First-principles data

Mn2PdF6 in P42/mnm was studied in r²SCAN+U fit to orders, Monte Carlo, where its antiferromagnetic ordering temperature T_N by total-energy mapping equals 146 K.
L11 AgSbTe2 was studied in HSE06, where its D_calc equals 7.11 g/cm3 and its signed distance to the hull of all other phases (positive above) equals 28 meV atom⁻¹. Measurements on AgSbTe2 (Fm-3m) find a density of 7.12 g/cm³ (composition possibly Ag19Sb29Te52).
TiPtSi in Pnma was studied in PBE, where its D_calc equals 10.01 g/cm3, its signed distance to the hull of all other phases (positive above) equals -208 meV atom⁻¹, its E_coh per atom equals 6.14 eV per atom and its density of states at the Fermi energy equals 0.18 per eV per atom.
Sr2MnRuO6 in I4/m was studied in r²SCAN+U, where its calculated energy gap equals 0.00 eV.
MgBe4CdAs4 in R3m was studied in HSE06, where its E_form equals -0.26 eV per atom.
Gd3O2NH2 in R3m was studied in PBE, where its E_form equals -2.02 eV per atom.
TaNbC in P3m1 was studied in rev-vdW-DF2, where its total magnetic moment per atom equals 0.00 μB per atom.
KYbO2 in P6_3/mmc was studied in LDA, where its calculated energy gap equals 0.00 eV.
Within r²SCAN+U, MnO in P6_3/mmc is found to have an E_form of -1.93 eV per atom. Measurements on MnO (cubic, Fm-3m) find a formation enthalpy of -385.1 kJ/mol (298 K).
Within PBE, KSnAs in P6_3mc is found to have a calculated E_g^dir of 0.48 eV.
Within r²SCAN+U+rVV10, Mo2OBr4 in C2/m is found to have an E_form of -0.99 eV per atom.
Within HSE06, K2Cu2GeS4 in I222 is found to have a total magnetic moment per atom of 0.00 μB per atom.